MS2 run on nickel palladium arsenide (NiPdAs) (No. 189) finished: density of states within about 0.2 eV of the Fermi energy = 0.681 states/eV per atom